DFT results

[r2SCAN meta-GGA] amorphous In-Ga-Zn oxide (In:Ga:Zn = 1:1:2), O atom (bonded to 1 In and 2 Ga; 2.34 Å from the defect) at interstitial H (charge -1; as H on metal; nearest metals Ga at 1.7 Å, In at 1.9 Å, Zn at 2.8 Å, Zn at 2.9 Å and Zn at 3.2 Å) (remark: not checked against measurements; a learned potential made the glass; usually not the lowest form at this charge; without the cell's charged background, about 0.2 eV higher per unit of positive charge; with the core hole its sign may differ): initial-state O 1s binding-energy shift (relative to its element's mean in the defect-free film) = -0.03 eV, initial-state O 1s binding-energy shift (relative to the same atom without the defect) = -0.49 eV
[r2SCAN meta-GGA] ruthenium (Ru) [P6_3/mmc], defect pair of aluminum and off-center chlorine, each replacing one ruthenium atom,, 3.08 Å pair in a 96-site cell, parent sites 2.65 Å apart, no host atom common to both first shells, Cl–Ru coordination number 3 (remark: this method missed its lab check on indium's pairs in Cu and Ag; may include binding to the vacancy beside Cl; the interaction reaches far, so further shells and periodic images may matter): binding energy (positive if they attract) = 0.226 eV
[r²SCAN+rVV10 on rescaled rev-vdW-DF2 geometries] H diffusion into the Ir(111) surface, 6 H adatoms per cell (10.3 per nm²), the least tightly bound one going from its lowest-energy absorbed state up to 2.15 Å deep to the lowest-energy one 2.15–4.3 Å deep, the rest staying on the surface (remark: not checked against measurements; metastable, as a structure with another adatom moved lies lower; not the effective barrier, as the route passes a lower minimum that would trap the atom): energy of the saddle point relative to the starting site (without zero-point energy) = 0.30 eV
[ωB97M-V//ωB97X-D3(BJ)] the gas-phase dissociation CuF(hfac)⁺ → Cu(hfac) + F⁺, hfac: hexafluoroacetylacetonato (remark: not checked against measurements; the double hybrid and the other functionals disagree; a ground state's spin is unsure): dissociation energy at 0 K = 10.96 eV
[r²SCAN+rVV10] pristine W(110), band of the antisymmetric Mo-Cl stretch of Cl bonded to Mo and W (one mode per cell) at the reacting site before the step MoCl4* → MoCl3* + Cl* (earlier: MoCl5 dissociates at its bond to Cl), lateral cell size 1.1 nm²: mean length of the stretching bonds = 2.439 Å, Cartesian force constant between the bond's two atoms (along the bond) = 6.1 eV/Å²
[HSE06 ΔSCF on r²SCAN+rVV10 geometries] clean Ge(100)-p(2×2) with buckled dimers, C atom (in C2H6N; bonded to 3 H and N; one of 2 alike) of the adsorbed product of the step Sn(NMe2)4 → Sn(NMe2)3* + NMe2*, surface coverage 0.78 nm⁻² (remark: its lab check passed, but had no case like this; the product may have lower forms): core-level C 1s binding energy (from the vacuum level of the adsorbate-free surface, calibrated to one measured line) = 290.07 eV
[RPBE//r²SCAN+rVV10] clean (111)A surface of GaAs with 2×2 reconstruction, reaction Zn(CH3)2(g) → ZnCH3* + CH3* (dissociative adsorption; ZnCH3 goes to the As atom and CH3 to the Ga atom) at two bonded surface atoms (bare Ga and bare As), 1.66 nm² slab cell (remark: r2SCAN+rVV10 missed its lab check on barriers; a lower path may exist): activation barrier (from the adsorbed state) = 0.31 eV, transition-state energy (relative to the separated reactants) = 0.57 eV, reverse barrier = 1.12 eV, overall barrier (largest rise from any state to a later one) = 0.57 eV
[r2SCAN meta-GGA] bixbyite In2O3 [Ia-3], B on O's site, charge +5, B relaxed off the site, like an interstitial beside a vacancy: displacement of B from the lattice site = 2.58 Å
[ωB97M-V/SMD//B3LYP-D4] AlCl2(H2O)–OAl(OH)2(H2O) + H3O⁺(aq) (Al–O acid hydrolysis, Al2O3 cluster model), 3 extra explicit H2O, [etchant] = 1 M, hydrolysis pathway (remark: this method missed its lab check; the metal has fewer neighbors than in many solids, so may react far more easily than its film; the metal may hold too few waters; ωB97M-V's barriers on metals are below measured ones; forms with a further bridge, which can be much lower, were left out): Gibbs energy barrier at 25 °C (largest rise from the reactants or any minimum reached first) = 31.9 kJ/mol, log10 of the Eyring rate per bond in s⁻¹ (25 °C, 1 mol/L of etchant) = 7.2
[harmonic transition-state theory on RPBE//rev-vdW-DF2] the reaction Rh(C2H4)2(acac)* → Rh(CH3C(O)CHC(CH2)O)(C2H4)2* + H* on Rh(111) precovered with 10.2 H per nm², 1.57 nm² cell, acac: acetylacetonate (remark: any barrier to entering the layer is left out; may be too fast, as any rise to the separated fragments isn't counted): log10 of the reaction probability per collision from the gas (300 °C, if the layer doesn't block it) = -19.2
[HSE06 hybrid DFT] InGaZnO4 [P2/m], complex of an indium-site vacancy and zinc-site aluminum, cation-ordered structure, In site coordinated by 6 O, average distance 2.19 Å, total magnetic moment 2 μB for q = 0 and 1 μB for q = -1 (remark: one charge is never the lowest (negative U); the same atoms are lower as another defect; the spin is unsure; from an extrapolated curve; such values missed their lab check): relaxation energy (charge 0, from the geometry of charge -1) = 1.11 eV, Huang Rhys factor (charge 0, from the geometry of charge -1) = 37
[r²SCAN with HSE06 band edges] Si2CN4 [Aea2], carbon-site tungsten (remark: spin-orbit coupling matters here, and is left out; less sure for a partly filled d or f shell; the host's gap may be too narrow): transition level above valence band (-1/-2) = 3.86 eV, transition level below conduction band (-1/-2) = 1.92 eV
[rev-vdW-DF2] Al(CH3)2Cl adsorbed on Al-terminated γ-TiAl(110) precovered with 3.7 CH3CH(CH3)O per nm², simulation cell of 1.37 nm² in the surface plane (remark: this method missed its lab check on clean surfaces; an adsorbed state may be short-lived; the search may have missed a lower arrangement of the layer): adsorption energy (negative if bound) = -0.47 eV
[r²SCAN+rVV10] a regular Si-Ge bond near the interface of SiO2 on Ge(001), 0.2 Å into the amorphous SiO2 from interface 2, total charge 0, reaction: Si-Ge + H2O → Si-OH + H-Ge (remark: one path at one site in one model; not checked against measurements): energy of the initial state relative to the neutral site alone and H2O in the gas = -0.42 eV, energy of the transition state relative to the neutral site alone and H2O in the gas = 0.53 eV, energy of the final state relative to the neutral site alone and H2O in the gas = -0.47 eV
[r²SCAN+rVV10] Si(111) surface with each topmost Si atom bonded to one H atom, etch step (*Si)3Si• + IF5(g) → (*Si)3SiF + IF4(g) (the dangling bond taking F from IF5), periodic slab with a lateral area of 1.15 nm²: change in the cell's outward dipole (at the transition state, from the surface before the step) = 0.11 e Å, Hirshfeld charge of the reacting Si atom (at the transition state) = 0.06 e, Hirshfeld charge of the reacting I atom (at the transition state) = 0.91 e, Hirshfeld charge of the reacting F atom (at the transition state) = -0.15 e, change in the cell's outward dipole (after the step, with any gaseous product gone, from the surface before the step) = -0.12 e Å
[HSE06 on r²SCAN geometries] amorphous 2:3:1 indium-gallium-zinc oxide, In atom (bonded to 6 O; 3.70 Å from the defect) at interstitial H (charge +1; as a hydroxyl; nearest metals Ga at 2.5 Å, In at 2.7 Å, In at 2.9 Å, Zn at 3.1 Å and Ga at 3.1 Å) (remark: such values missed their lab check, which had only other elements; a learned potential made the glass): quadrupole coupling C_Q of ¹¹⁵In = -147 MHz
[PBEsol on HSE06 geometries] corundum (Al2O3), complex of oxygen-site chlorine and oxygen-site chlorine, charge +1, spin 1/2, about C1 symmetry, nucleus: Al with 6 O at 1.93 to 2.01 Å, 2.63 Å from the atom with the most spin (remark: this charge is never the stable one): quadrupole coupling eQVzz/h of ²⁷Al = -3.20 MHz, net spin on the atom (in its Voronoi cell) = 0.137 electrons
[PBEsol on HSE06 geometries] hexagonal La2O3 [P-3m1], Hf on La's site next to Hf on La's site, charge -1, spin 1/2, about C1 symmetry, nucleus: La with 7 O at 2.35 to 3.13 Å, 3.65 Å from the atom with the most spin (remark: this charge is never the stable one; the cell is far too small for this state): net spin on the atom (in its Voronoi cell) = 0.124 electrons
[r2SCAN meta-GGA] HfZrO4 [Pc], complex of an oxygen-site vacancy and hafnium-site lanthanum, polar orthorhombic, layer-by-layer Hf/Zr ordering on (001), defect charge -1, O site (nearest neighbors: 2 Hf at 2.04–2.13 Å, 1 Zr at 2.17 Å) (remark: such values missed their lab check): initial-state O 1s binding-energy shift from the perfect crystal (one atom 3.7 Å from the defect's centre) = -0.08 eV
[PBEsol ΔSCF on r²SCAN+rVV10 geometries] amorphous HfO2 bearing 6.7 fluorine atoms per square nanometer, C atom (bonded to 2 H, C and S) of intact adsorbed EtSH, surface coverage 0.84 nm⁻² (remark: its lab check passed, but had no case like this; one small patch, and a learned potential made the glass; the surface is metastable, as it has a lower form): core-level C 1s binding energy (from the vacuum level of the adsorbate-free surface, calibrated to one measured line) = 291.46 eV
[r²SCAN+rVV10] SiO2(101) (α-cristobalite, 4.9 single silanols/nm²), reaction O-H* + O-AlMe(OiPr)* → (O)2Al(OiPr)* + CH4 (later ligand exchange; following O-H* + AlMe2(OiPr) → O-AlMe(OiPr)* + CH4; the grafted Al is bonded to one O and one OH of the surface), periodic cell with a 1.63 nm² cross section: H-C distance at the transition state (a bond that the reaction forms) = 1.52 Å, Al-O distance at the transition state (a bond that the reaction forms) = 1.85 Å, O-H distance at the transition state (a bond that the reaction breaks) = 1.17 Å, Al-C distance at the transition state (a bond that the reaction breaks) = 2.05 Å, lower bound on the transition state's imaginary frequency = 1156 cm-1
[HSE06 hybrid DFT] an O vacancy near the interface of amorphous HfO2 on amorphous Al2O3, 0.9 Å into the amorphous Al2O3 from interface 1, at a site bonded to 2 Al + 1 Hf (remark: one site in one model; a lower structure may be missing; this method missed its lab check; includes rebonding): mass-weighted displacement ΔQ between the charge states (+2/0) = 18.3 amu^½ Å
[r²SCAN+rVV10//rev-vdW-DF2] atomic H adsorbed on Al-terminated θ-CuAl2(001) precovered with 2.2 Me-amd per nm², 1.83 nm² cell, Me-amd: N,N'-dimethylacetamidinate (remark: the same calculation in rev-vdW-DF2 missed its lab check on clean surfaces; the layer has a lower arrangement that the search missed): formation energy (against H2(g)) = -0.26 eV
[HSE06 hybrid DFT] O interstitial near the interface of SiO2 on the (0001) and (000-1) faces of 4H-SiC, model 3, 1.0 Å from interface 1 on the amorphous SiO2 side, Si face (0001) of 4H-SiC, q = 0: 2 Si bonds, q = -2: 2 Si bonds (remark: one site in one model; a metastable level; its rebonding leaves an atom further out short of a bond; the defect moves or rebonds away from this site; this method missed its lab check): transition level above valence band of 4H-SiC (-1/-2) = 2.99 eV, transition level below conduction band of 4H-SiC (-1/-2) = 0.14 eV, transition level above valence band of amorphous SiO2 (-1/-2) = 5.55 eV, transition level below conduction band of amorphous SiO2 (-1/-2) = 1.92 eV
[transition-state theory with Eckart tunneling on PW6B95-D3(BJ)//ωB97X-D3(BJ)] exchange reaction TaI5(g) + GeH4(g) → TaHI4(g) + GeH3I(g) (remark: not checked against measurements): log10 of the rate constant in cm³ molecule⁻¹ s⁻¹ (100 °C, high-pressure limit) = -22.7, log10 of the rate constant in cm³ molecule⁻¹ s⁻¹ (200 °C, high-pressure limit) = -20.8, log10 of the rate constant in cm³ molecule⁻¹ s⁻¹ (300 °C, high-pressure limit) = -19.5, log10 of the rate constant in cm³ molecule⁻¹ s⁻¹ (400 °C, high-pressure limit) = -18.5
[RPBE ΔSCF on r²SCAN+rVV10 geometries] adsorbate-free CoSi2(111) cut to expose an intact Si-Co-Si sandwich layer, I atom (in I3Ti; bonded to Ti) of reacted TiI4 (split into I3Ti (on Co and Si) and I (on Co and Si)), surface coverage 0.91 nm⁻² (remark: not checked against measurements; other products may be lower): core-level I 3d5/2 binding-energy shift (relative to I bonded to Ti in gaseous titanium tetraiodide, after adding the adsorbate-free surface's work function) = -2.27 eV
[HSE06 on r²SCAN geometries] amorphous In-Ga-Zn oxide (In:Ga:Zn = 1:4:1), O atom (bonded to 2 Ga and 1 Zn; 2.93 Å from the defect) at an O vacancy holding two H (charge +2; as one H on metal and a hydroxyl; the missing O was bonded to 3 Ga; nearest metals Ga at 1.5 Å, Zn at 2.9 Å, Ga at 3.0 Å, Ga at 3.0 Å and Ga at 3.0 Å) (remark: such values missed their lab check; a learned potential made the glass; includes a lasting rearrangement of the glass): quadrupole coupling C_Q of ¹⁷O = 5.07 MHz
[PBEsol on r²SCAN geometries] interstitially incorporated Zr in amorphous HfO2, charge state +4, averaged over cells (remark: not checked against measurements; a learned potential made the glass; a saddle is unconfirmed; a lower path may be missing): barrier to migrate 10 Å from its lowest site = 5.40 eV
[DFT (PBEsol)] Mo [Im-3m], atomic P adsorbate on the (110)-oriented surface, unreconstructed vicinal (5 4 -1), [1-11] step edges, 11.5 Å wide terraces, linear coverage of one P per 8.1 Å of step, step site with Mo neighbours 2 foot, 1 terrace, 1 edge (remark: converged only to about 0.04 eV): change in the work function from the clean surface's = 0.07 eV
[r²SCAN on rescaled PBEsol geometries] Ni [Fm-3m], isolated 0.49 nm thick (110) slab, thickness of 4 atomic planes (remark: this method missed its lab check on elements' work functions): work function = 4.21 eV
[LAK on r²SCAN geometries] a-Ga-Zn-O (cation ratio Ga:Zn = 1:2), Ga atom (bonded to 4 O at 1.83 to 1.92 Å), non-defective cell, melt-quench realization 7 (remark: such values missed their lab check; a learned potential made the glass): quadrupole coupling C_Q of ⁷¹Ga = 16.0 MHz
[rev-vdW-DF2] reaction Si2H6* → 2 SiH3* on Ni/Si-terminated NiSi(111) precovered with 1.3 iPr-amd per nm², 1.54 nm² cell, iPr-amd: N,N'-diisopropylacetamidinate: Si-Si distance in the transition state (breaking bond) = 2.58 Å, magnitude of the transition state's imaginary frequency (rigid slab) = 117 cm-1, net Bader charge on the adsorbate in the transition state = -0.22 e, zero-point correction to the forward barrier = -0.07 eV